Formula & Case & Theory & Remark & Result \\
\hline
Mg at the coincidence interface of Rh(111) with Ti-terminated TiN(111) & one solute atom per 1.00 nm², matched at 16:13 surface cells, rotated by 13.9°, TiN strained by -0.4% and -0.4% & r2SCAN & this method missed its lab check; an idealized interface, with no sites tried inside the TiN; the conductor would break within itself first & Rice-Wang change in the work of separation per solute atom (negative if embrittling) (solute on the TiN fracture surface) 0.70 eV; change in the work of separation per area (solute on the TiN fracture surface) 0.11 J/m² \\
Sn impurity at the Σ7 (21-30)[0001] symmetric tilt grain boundary in hexagonal close-packed Ru & Γ = 1/0.61 atoms/nm² & RPBE & only its sign in r2SCAN was checked against measurements; the host has moments that may be an artifact & Rice-Wang change in the work of separation per solute atom (negative if embrittling) (solute at its most stable site on either fracture surface) -1.33 eV \\
S at the bcc Mo Σ11 (332)[1-10] symmetric tilt boundary & Γ = 1/0.93 atoms/nm² & r2SCAN & only its sign was checked against measurements & Rice-Wang change in the work of separation per solute atom (negative if embrittling) (solute left where the cleavage finds it) -2.23 eV; change in the work of separation per area (solute left where the cleavage finds it) -0.38 J/m² \\
In solute at the Σ3 (112)[1-10] STGB in fcc Cu & Γ = 1/0.63 atoms/nm² & r2SCAN & only its sign was checked against measurements & Rice-Wang change in the work of separation per solute atom (negative if embrittling) (solute left where the cleavage finds it) -0.48 eV; change in the work of separation per area (solute left where the cleavage finds it) -0.12 J/m² \\
interfacial boron interstitial in coincidence-matched C54-TiSi2(001)/TiN(111) with the TiN slab terminated by Ti & a single solute atom per 1.38 nm², 7:19 in-plane cell ratio, misoriented by 4.2°, TiN strained -3.1%/-3.6%, shortest axis taken as a and longest as c & PBEsol & the same calculation in r2SCAN missed its lab check; an idealized interface, with no sites tried inside the TiN; the host has moments that may be an artifact; the interface was relaxed in a higher electronic state; the conductor would break within itself first & Rice-Wang change in the work of separation per solute atom (negative if embrittling) (solute on the TiN fracture surface) 1.29 eV \\
Mn substituting for Ru at the coincidence interface of RuAl(110) with N-terminated TiN(111) & 1.64 nm² of interface per solute atom, surface cell ratio 13:21, relative rotation 11.3°, residual TiN strain 1.7% / -1.2% & RPBE & the same calculation in r2SCAN missed its lab check; an idealized interface, with no sites tried inside the TiN & Rice-Wang change in the work of separation per solute atom (negative if embrittling) (solute on the TiN fracture surface) 0.18 eV \\
Cl at the coincidence-site-lattice interface Rh(111)/bcc Ta(110) & solute coverage 1 atom per 0.75 nm², 6:5 coincidence cell, 19.5° rotation, Ta strained -0.4% and -2.4% & r2SCAN & this method missed its lab check; an idealized interface, with no sites tried inside the Ta; the host has moments that may be an artifact; the conductor would break within itself first & Rice-Wang change in the work of separation per solute atom (negative if embrittling) (solute on the Ta fracture surface) -5.38 eV; change in the work of separation per area (solute on the Ta fracture surface) -1.15 J/m² \\
interstitial O at the coincidence interface of Si-terminated NiSi2(111) with Ta-terminated WC-type TaN(0001) & one solute atom per 0.88 nm², matched at 7:12 surface cells, rotated by 10.9°, TaN strained by -1% and -1% & r2SCAN & this method missed its lab check; an idealized interface, with no sites tried inside the TaN; the host has moments that may be an artifact; the conductor would break within itself first & Rice-Wang change in the work of separation per solute atom (negative if embrittling) (solute on the NiSi2 fracture surface) 0.60 eV; change in the work of separation per area (solute on the NiSi2 fracture surface) 0.11 J/m² \\
B at the coincidence-site interface formed by Ru(0001) and WC-structure TaN(0001) with Ta termination & 1.01 nm² of interface per solute atom, surface cell ratio 16:13, relative rotation 13.9°, residual TaN strain 2.2% / 2.2% & RPBE & the same calculation in r2SCAN missed its lab check; an idealized interface, with no sites tried inside the TaN; the conductor would break within itself first & Rice-Wang change in the work of separation per solute atom (negative if embrittling) (solute on the TaN fracture surface) 0.44 eV \\
interstitial N at the metastable form of the coincidence interface of RuAl(110) with O-terminated α-quartz SiO2(0001) & 1.26 nm² of interface per solute atom, surface cell ratio 10:6, relative rotation 0°, residual SiO2 strain 1.1% / -1% & RPBE & the same calculation in r2SCAN missed its lab check; an idealized interface, with no sites tried inside the SiO2; the partner has distorted; the clean interface may be only metastable; the host has moments that may be an artifact; the interface was relaxed in a higher electronic state; the conductor would break within itself first; the fracture surfaces are metastable; the bare oxygen-rich face may have a lower form & Rice-Wang change in the work of separation per solute atom (negative if embrittling) (solute on the RuAl fracture surface) 0.18 eV \\
Cl substituting for Al at the Σ5 (310)[001] symmetric tilt grain boundary in NiAl with the CsCl structure & one solute per 0.78 nm² of boundary area & PBEsol & not checked against measurements; a lower, rearranged form isn't counted & Rice-Wang change in the work of separation per solute atom (negative if embrittling) (solute left where the cleavage finds it) -2.59 eV \\
interstitial N at the Σ5 symmetric tilt grain boundary (310)[001] in NiSi2 with the fluorite (CaF2) structure & Γ = 1/0.92 atoms/nm² & PBEsol & not checked against measurements; the fracture surfaces are metastable; the cut leaves faces that lie above the crystal's plain ones & Rice-Wang change in the work of separation per solute atom (negative if embrittling) (solute left where the cleavage finds it) 0.33 eV \\